dissociative electron attachment to gas-phase LiI producing Li⁻ and I / CCSD(T)//ωB97X-D3(BJ) (remark: not checked against measurements) / thermochemical threshold Eth(0 K): 2.87 eV
the gas-phase dissociation SnCl2I2 → SnClI2 + Cl / PBE0-D3(BJ)//ωB97X-D3(BJ) (remark: not checked against measurements) / BDE at 0 K: 3.36 eV
NiCp2 adsorbed on bare CoSi2(111), ending in a Si-Co-Si trilayer, adsorbed without dissociation, 0.91/nm² / r²SCAN+rVV10 (remark: partly dissociated, with a bond stretched by over 18%) / total Bader charge summed over the adsorbate atoms, net of nuclear charge: -0.45 e / work function change upon adsorption: -1.42 eV / adsorbate magnetic moment, Hirshfeld spin analysis, magnitude: 0.00 μB
freestanding (10-10)-oriented film of wurtzite ZnO (P63mc, 6 cation layers thick), 3 adsorbed H2O per face in a 2×1 cell (34 Å²) / LDA on r²SCAN+rVV10 geometries (remark: not checked against measurements) / energy with respect to bulk wurtzite (P63mc) and gas-phase H2O at 0 K: -170.0 meV per cation
intermetallic Ru2Al3 (space group I4/mmm), Ni-for-Al substitution, Al 4e site / RPBE + defect scattering theory (remark: not checked against measurements; it's magnetic in only some functionals) / Δρ0,avg/c in the dilute limit: 40.2 μΩ cm per at.%
WCl6* + SiCl3* → WCl5* + SiCl4* step on the (112) surface of tetragonal WSi2 with Si termination / r²SCAN+rVV10//rev-vdW-DF2 (remark: this method puts whole depositions too far uphill) / reaction energy E_rxn, non-interacting separate adsorbates: 0.00 eV
isolated neutral Tc–W atom pair, lowest-lying state found, rV(r)/(Z_1Z_2) in atomic units / scalar-relativistic r²SCAN (remark: not checked against measurements) / φ(r = 0.35 Å): 0.0810 / φ(r = 0.4 Å): 0.0634 / φ(r = 0.45 Å): 0.0497 / φ(r = 0.5 Å): 0.0388 / φ(r = 0.6 Å): 0.0247 / φ(r = 0.7 Å): 0.0164
Cu2O(100) with 5.6 bridging OH per 100 Å² (model for the native oxide on copper), reaction Ru(EtCp)(NC4H4) → Ru(NC4H4)* + EtCp* (Ru(EtCp)(NC4H4) = (ethylcyclopentadienyl)(pyrrolyl)ruthenium), 1.43 nm² supercell / r²SCAN+rVV10 / lower bound on the imaginary frequency along the reaction coordinate at the transition state: 101 cm^-1
O* on a-InGaZnO4, OH density 6.9 nm⁻², coverage of 0.86 nm⁻² / r²SCAN+rVV10 (remark: not checked against measurements; one small patch, and a learned potential made the glass; the surface is metastable, as it has a lower form; a bond of the surface opens) / adsorption energy, negative when adsorption is favourable: -2.28 eV / adsorption energy per half O2 molecule consumed, free O2 as reference: 0.55 eV
the gas-phase reaction Si(OMe)3(StBu) → Si(OMe)3(SH) + Me2C=CH2 / transition-state theory on PBE0-D3(BJ) (remark: not checked against measurements) / log10(k∞/s⁻¹) at 200 °C: -7.8 / log10(k∞/s⁻¹) at 300 °C: -4.0 / log10(k∞/s⁻¹) at 400 °C: -1.3
tantalum metal (space group Im-3m), migration of the H interstitial, in H2 at 1 bar, quantum tunnelling not included, treated as a dilute solid solution with no compound phases / r²SCAN+rVV10 + harmonic transition-state theory on rescaled r²SCAN geometries and vibrations (remark: the same calculation in r2SCAN missed its lab check on activation energies; beyond the dilute limit, so only a formal value) / log10 permeability in atoms/(m·s) at 100 °C: 23.1 / log10 permeability in atoms/(m·s) at 400 °C: 21.4 / log10 permeability in atoms/(m·s) at 800 °C: 20.6
the reaction Mo(NH2)I2* → Mo(HI)(NH)I* on Mo/N-terminated β-Mo2N(001) / optB88-vdW//rev-vdW-DF2 (remark: the same calculation in rev-vdW-DF2 missed its lab check; the program warned about an electronic state; the barrier may be far too high, as the path may not begin at the reactant's lowest pose; only an estimate, as no saddle converged) / transition-state energy relative to the adsorbed reactant: 2.79 eV